Simulation summary

DFT (r2SCAN) run on O_i point defect near the interface of a-HfO₂ on a-SiO₂, 3.4 Å into the amorphous HfO2 from interface 2, bonded to 2 O at charge +2, bonded to 4 Hf at charge -2 (remark: one site in one model; a metastable level in HSE06; the same calculation in HSE06 missed its lab check) finished: (0/-1) charge transition level above the VBM of amorphous HfO₂ = 1.70 eV
HISS run on interstitial O near the interface of amorphous HfO2 on amorphous Al2O3, 0.9 Å into the amorphous Al2O3 from interface 2, bonded to 2 O at charge +2, bonded to 2 Al + 2 Hf at charge -2 (remark: one site in one model; a metastable level in HSE06; the glass itself may hold the carrier; the defect moves or rebonds away from this site; not converged with the cell's size; its depth differs with its charge; the same calculation in HSE06 missed its lab check) finished: (+1/0) charge transition level above the VBM of amorphous HfO₂ = 0.78 eV